Computed values

Calculations on As₂CsInMg in #12 with r²SCAN+rVV10 yield a quadrupole coupling size (Mg) of 4.47 MHz, a highest NQR line (Mg) of 1.30 MHz, a field gradient Vzz (In) of 9.77 ×10²¹ V/m², a field gradient's asymmetry (In) of 0.57, a quadrupole coupling size (In) of 182 MHz and a highest NQR line (In) of 29.6 MHz.

Calculations on Zr4CoRu3 in P4/mmm with r2SCAN meta-GGA yield a nearest neighbours (Zr–Co) of 2.80 Å and a nearest neighbours (Zr–Ru) of 2.81 Å.